## In3AlAs4 [P-43m], Pd on In's site, an ordered alloy, in the growth that favours it most, with chemical potentials relative to the elements of -0.78 eV for Pd and -0.57 eV for In
r²SCAN+rVV10 with HSE06 band edges + a polaron self-interaction correction results
remark: not checked against measurements
defect formation energy at the valence band maximum (q = 0): 2.13 eV
energy of defect formation with the Fermi level at the gap centre: 2.13 eV

## Ru1 Si1 [Pm$\bar{3}$m], Sc$_\text{Ru}$ center
RPBE on r²SCAN geometries results
remark: not checked against measurements; may not be converged with the cell's size
dissolution energy of Sc with elemental bulk Sc and Ru as reference states: 1.82 eV

## the reaction (CH3)3CNH2* → CH3C(CH2)(CH3)NH2* + H* on Ir(111) precovered with 2.9 CH2CHCH2 per nm², 1.03 nm² cell
RPBE//rev-vdW-DF2 results
remark: the reactant is unbound in this method, so this means little
forward activation barrier from the adsorbed reactant: 1.02 eV

## gas-phase dissociation SeMe(NiPr2)⁻ (in loosely held pieces) → SeMe + NiPr2⁻
ωB97M-V//ωB97X-D3(BJ) results
remark: not checked against measurements
energy change on dissociation at 0 K: 1.39 eV

## hexagonal La$_2$O$_3$ [P$\bar{3}$m1], Y$_\text{La}$–Zr$_\text{La}$, energetically preferred configuration in each charge state
HSE results
remark: not checked against measurements
ΔE$_f$ (q = -1, E$_F$ = E$_{VBM}$) at a hydrostatic volume change ΔV/V$_0$ = -1.5%: -68 meV
ΔE$_f$ (q = -1, E$_F$ = E$_{VBM}$) at a hydrostatic volume change ΔV/V$_0$ = +1.5%: 42 meV
formation energy at -2% (001) biaxial strain relative to the unstrained crystal, charge state -1, Fermi level at the valence band maximum: -342 meV
formation energy at +2% (001) biaxial strain relative to the unstrained crystal, charge state -1, Fermi level at the valence band maximum: 92 meV
strain-induced shift in formation energy for the lowest-energy defect orientation, uniaxial stress along [100], -1% strain, q = -1, E$_F$ = E$_{VBM}$: -95 meV
strain-induced shift in formation energy for the lowest-energy defect orientation, uniaxial stress along [100], +1% strain, q = -1, E$_F$ = E$_{VBM}$: -71 meV

## polar o-ZrO$_2$ co-doped on the cation sublattice with Ge (3.12%) and Ti (3.12%), zero pressure, single Zr$_{30}$GeTiO$_{64}$ SQS realization, uniform (no nucleation or domain walls) switching via Pbcm with through-plane O displacement past the cations
r²SCAN results
remark: the same calculation in r2SCAN+rVV10 missed its lab check; real films switch at far lower fields
intrinsic coercive field for forward switching, from the steepest slope of the energy path: 15.5 MV/cm
intrinsic coercive field from max. dE/dP along the path, backward switching: 15.6 MV/cm

## Rh [Fm$\bar{3}$m], freestanding 2.96 nm (110) film, 22-layer slab
r²SCAN results
remark: magnetic here, unlike the bulk, perhaps spuriously
geometry-optimised interlayer separation (layers 1 and 2 from the top): 1.198 Å
geometry-optimised interlayer separation (layers 2 and 3 from the top): 1.394 Å
geometry-optimised interlayer separation (layers 3 and 4 from the top): 1.351 Å

## In$_2$O$_3$(111) (bixbyite, clean surface), surface In atom (bonded to 5 O, and to I of the adsorbate; 0.8 Å below the adsorbate-free surface's top heavy atom) beside reacted SiH2I2 (split into H2ISi (on O) and I (on In)), at a coverage of 0.56/nm²
HSE06 ΔSCF on r²SCAN+rVV10 geometries results
remark: its lab check passed, but had no case like this; other products may be lower
binding energy offset of the indium 3d5/2 photoemission peak from the substrate's own peak: -0.18 eV

## GaF$_3$ + CH$_3$C(O)OH → Ga(CH$_3$C(O)O)F$_2$ + HF (protonolysis, gas phase)
ωB97M-V//ωB97X-D3(BJ) results
κ$_{Eckart}$ (highest TS, 100 °C): 1
κ$_{Eckart}$ (highest TS, 200 °C): 1
κ$_{Eckart}$ (highest TS, 300 °C): 1
κ$_{Eckart}$ (highest TS, 400 °C): 1

## post-reaction complex for the gas-phase ligand metathesis InCl$_3$ + SiH$_2$I$_2$ → InCl$_2$I + SiH$_2$ClI, spin-zero state
r²SCAN-D4//ωB97X-D3(BJ) results
remark: not checked against measurements
relative enthalpy ΔH at 298 K (isolated reactants taken as zero): -76.8 kJ mol⁻¹

## amorphous In-Ga-Zn-O (In:Ga:Zn = 1:4:1), Ga atom (bonded to 4 O; 3.98 Å from the defect) at an O vacancy holding one H (charge +1; as H on metal; the missing O was bonded to 1 In, 1 Ga and 1 Zn; nearest metals Ga at 1.9 Å, In at 2.1 Å, Zn at 2.2 Å, Ga at 3.5 Å and Zn at 3.6 Å)
LAK on r²SCAN geometries results
remark: such values missed their lab check; a learned potential made the glass
⁷¹Ga NMR quadrupolar coupling parameter C_Q: -12.5 MHz

## 2-cation-layer free-standing (110) slab of α-PbO$_2$-structured SnO$_2$ (Pbcn), hkl relative to a 4.7 Å × 5.7 Å × 5.2 Å cell, unpassivated
r²SCAN+rVV10 results
remark: not checked against measurements; the k-mesh can miss a band edge
ionisation energy I (mean of top and bottom faces): 7.60 eV
E$_{vac}$ − E$_{CBM}$ averaged over both faces: 5.62 eV
calculated E$_g$ (counting any surface states): 1.99 eV

## polar o-HfO$_2$ co-doped with cation-site Sc (3.12%) and anion-site H (1.56%), unstressed, one Hf$_{31}$ScO$_{63}$H SQS, +P to −P along the lowest unconstrained path located, 32 f.u. switched
HSE06 on r²SCAN+rVV10 geometries results
calculated E$_g$ (at the transition state): 5.94 eV

## amorphous Ga-Zn oxide (Ga:Zn = 2:1), O atom (bonded to 1 Ga and 2 Zn; 3.95 Å from the defect) at interstitial H (charge +1; as a hydroxyl; nearest metals Ga at 2.3 Å, Zn at 2.6 Å, Zn at 2.6 Å, Ga at 3.1 Å and Zn at 3.1 Å)
LAK on r²SCAN geometries results
remark: such values missed their lab check; a learned potential made the glass
¹⁷O quadrupolar coupling constant C_Q: 5.72 MHz

## formation of TiSi(s), 2 C$_6$H$_6$(g) and 4 HCl(g) from Ti(C$_6$H$_6$)$_2$(g), SiCl$_4$(g) and 2 H$_2$(g)
CCSD(T) with measured sublimation enthalpies and rev-vdW-DF2's formation energy of the solid results
enthalpy change of the reaction at 298 K: 1.51 eV

## Si(111), with one OH on each top Si atom, reaction O-H* + AlMe3 → O-AlMe2* + CH4 (first ligand exchange), cell area 1.15 nm²
r²SCAN+rVV10 results
new Al-O bond length in the product: 1.75 Å